{"compound": "orthorhombic Pb2ZrSnO6", "space_group": "#38", "system": "(100) in-plane biaxial strain of -0.75%", "method": "PET-OMAD-S (machine-learned potential)", "energy relative to the unstrained cell [meV/atom]": 1.411, "mean in-plane stress, positive in tension [GPa]": -2.172}
{"compound": "SnSi2C3", "space_group": "P3m1", "method": "PBE", "bulk modulus [GPa]": 174}
{"compound": "cubic NbNi3", "space_group": "#221", "system": "at 7.5 GPa", "method": "PBE", "density of states within about 0.2 eV of the Fermi level [states/eV per atom]": 1.559, "mean Fermi velocity [10⁵ m/s]": 1.628, "spin polarisation near the Fermi level [%]": 41.88, "largest spin moment on one atom [μB]": 0.347}
{"compound": "L10 NiFe", "space_group": "#123", "system": "(001) in-plane biaxial strain of +0.5%", "method": "EAM (force field)", "remark": "without LO-TO splitting", "highest zone-center phonon [cm⁻¹]": 297}
{"compound": "SnGeSe2", "system": "two-dimensional crystal, uniaxially strained by -1% along a shortest lattice vector", "method": "LDA", "remark": "without LO-TO splitting", "highest zone-center phonon [cm⁻¹]": 224}
{"compound": "B2 TiCo", "space_group": "#221", "method": "TPSS", "magnetic moment [μB per atom]": 0.5}
{"compound": "trigonal Mg3S2Se", "space_group": "#156", "method": "PBE", "formation energy [eV per atom]": -1.4}
{"compound": "cubic Cs2MoNaF6", "space_group": "#225", "method": "optB86b-vdW", "magnetic moment [μB per atom]": 0.3}